Calculated properties

RPBE ΔSCF on r²SCAN+rVV10 geometries gives a surface Pt atom (bonded to H and 9 Pt, and to Si of the adsorbate; 0.2 Å above the adsorbate-free surface's top heavy atom) beside reacted SiHMe3 (split into C3H9Si (on Pt) and H (on Pt)) on bare Pt(111) (coverage 0.94 per nm²) (remark: its lab check passed, but had no case like this; other products may be lower) a Pt 4f7/2 BE (vs. E_F, one-point calibration to experiment) of 71.48 eV and a ΔE_B(Pt 4f7/2) relative to the substrate line of 0.42 eV.